Simulation summary

Task: estimate the DFT (PBEsol) result for the (11-20) face of iron platinum (space group R-3m, #166) (9.4 Å film).
Answer: magnetic moment 1.64 μB per atom

Task: estimate the DFT (r2SCAN) result for a H_i× center in KHgAs (space group P63/mmc, #194) (24-atom cell).
Answer: maximum host-atom displacement Δr_max 0.119 Å